bare (110)-oriented tantalum surface, ordered monolayer of the sulfonic acid C12H26O3S (R-SO3H → RSO3* + ½ H2, R = dodecyl), surface density 3.72 molecules per nm², 2 in each cell
functional: optB88-vdW on rev-vdW-DF2 geometries
remark: this kind of calculation missed its lab check; such changes were mostly too negative; noisy by about 0.05 eV
work function shift ΔΦ on coating: -2.72 eV

amorphous Ga-Zn oxide (Ga:Zn = 1:5), O atom (bonded to 1 Ga and 3 Zn; 3.07 Å from the defect) at an O vacancy (charge 0; the missing O was bonded to 1 Ga and 3 Zn; nearest metals Zn at 1.5 Å, Zn at 1.6 Å, Zn at 1.6 Å, Ga at 2.6 Å and Zn at 3.2 Å)
functional: LAK on r2SCAN geometries
remark: such values missed their lab check; a learned potential made the glass
NQCC C_Q for ¹⁷O: -2.85 MHz

ζ-diniobium pentoxide, substitutional As on the O site (AsO), 8f Wyckoff site, 2 Nb neighbours, mean distance 1.94 Å
functional: DD-RSH-CAM
remark: a lower state may be missing; an unsure finite-size correction; this method missed its lab check
(+7/+5) charge transition level above the VBM: 2.62 eV
(+7/+5) charge transition level below the CBM: 2.20 eV

wurtzite GaN in P63mc, Ca on Ga's site next to Mg on Ga's site, charge -1, spin 1/2, about Cs symmetry, nucleus: N with 4 Ga at 1.93 to 1.97 Å, 2.9 Å from the atom with the most spin, mean of 2 alike
functional: HSE06
¹⁴N principal hyperfine coupling constant (smallest in magnitude): 1.62 MHz
principal component of A(¹⁴N) with the second-largest magnitude: 1.62 MHz
largest-magnitude principal component of the nitrogen-14 hyperfine interaction: 9.70 MHz
core polarisation term of the ¹⁴N isotropic HFCC: -2.59 MHz